wurtzite CdSe in P63mc, (10-10) surface, 7.5 Å film by GGA-PBE (remark: doubtful: it includes the strain energy of another functional's geometry) => surface energy γ 0.23 J/m²